Computed values

interstitial C near the interface of SiO2 on the polar faces of 4H-SiC, 2.1 Å into the amorphous SiO2 from interface 1, the Si face, (0001), of 4H-SiC against SiO2, bonded to 1 O at charge +2, bonded to 1 H + 1 O + 1 Si at charge -1, Fermi level at the VBM of 4H-SiC, against graphite / DFT-r2SCAN (remark: one site in one model; the defect moves or rebonds away from this site; its depth differs with its charge; not checked against measurements) / defect formation energy E_f for q = +2: 1.60 eV
Al(CH3)F on the mixed aluminum/cobalt-terminated CoAl (110) surface / r2SCAN+rVV10//rev-vdW-DF2 (remark: the same calculation in rev-vdW-DF2 missed its lab check; the slab's lower magnetic state isn't used) / reaction energy to form it from solid aluminum and gaseous CH4, HF and H2: -2.40 eV
one added water molecule (whole or as two hydroxyls) in amorphous In2O3, at a site beside a void where it rests at charge 0 as two hydroxyls, with O bonded to In at 2.14 Å, In at 2.21 Å, In at 2.64 Å, and O bonded to In at 2.25 Å, In at 2.29 Å, In at 2.30 Å, Fermi level at the conduction band minimum, against water vapour / DFT-r2SCAN (remark: a learned potential made the glass; not checked against measurements, and a related check on crystals missed; without dispersion; one site in one model; includes a lasting rearrangement of the glass) / E^f (q = 0): -1.75 eV
nitrogen-on-oxygen substitutional defect in amorphous indium-gallium-zinc oxide (In:Ga:Zn molar ratio of 2:1:2), fourfold O site in the pristine host with Zn at 1.96 Å and In at 2.10, 2.18 and 2.33 Å, EF = EC, ½N2 and ½O2 as references / HISS (remark: a learned potential made the glass; not checked against measurements, and a related check on crystals missed; one site in one model; may include the glass's own relaxation) / E^f (q = -1): 4.08 eV
SiClF2 surface species on a TaSi2(10-12) slab with silicon termination / r2SCAN+rVV10//rev-vdW-DF2 (remark: the same calculation in rev-vdW-DF2 missed its lab check) / ΔE_form (ref. HF(g), SiH4(g), HCl(g), H2(g)): -4.26 eV
atomic Mo adsorbed on Mo(111) / rev-vdW-DF2 (remark: this method missed its lab check) / formation energy relative to Mo(s): 0.21 eV
molecular N2 at an interstitial site in a-InGaZnO4 with a reduced density of 4.75 g/cm³, mean of sites neighboring voids, εF at the CBM, chemical potential set by N2 gas / HISS (remark: a learned potential made the glass; not checked against measurements; without dispersion) / E^f (q = 0): -0.10 eV
CH3C(O)CHC(CH2)O adsorbed on Rh(111) precovered with 15.9 Si per nm², 1.57 nm² cell / RPBE//rev-vdW-DF2 (remark: the same calculation in rev-vdW-DF2 missed its lab check on clean surfaces) / energy of formation from CH4(g), H2O(g) and H2(g): 6.71 eV